LiCaSb (lithium calcium antimonide) [P4/nmm], neutral Ca self-interstitial (Caᵢ), under +1% of biaxial strain in the (001) plane (on the ordered crystal's own axes), 24-atom cell, from the pure elements by DFT-PBE (remark: doubtful: it includes the strain energy of another functional's geometry) -> defect formation energy 3.1 eV